DFT results

InPOTeSe$_2$ in P1
functional: r²SCAN+D3(BJ)-ATM
formation energy: -0.7 eV per atom

half-Heusler LuNiSb in F-43m
functional: GGA-PBEsol
formation energy: -0.9 eV per atom

CaF2 in Fm-3m
functional: GGA-PBEsol
formation energy: -4.0 eV per atom
lab value: formation enthalpy -1215 kJ/mol (fluorite, 298 K)

LaNb$_2$Ru$_3$ in P4/mmm
functional: HSE06
formation energy: -0.4 eV per atom

Sr2Si3Al5 in P-4m2
functional: optB88-vdW
remark: doubtful: it includes the strain energy of another functional's geometry
formation energy: -0.2 eV per atom

Ta$_2$V$_3$Ni in R$\bar{3}$m
functional: HSE06
remark: doubtful: it includes the strain energy of another functional's geometry
formation energy: -0.1 eV per atom

CsLiMgTe2 in I-4m2
functional: GGA-PBEsol
formation energy: -1.1 eV per atom

MgTiIrZn in F-43m
functional: HSE06
remark: doubtful: it includes the strain energy of another functional's geometry
formation energy: -0.5 eV per atom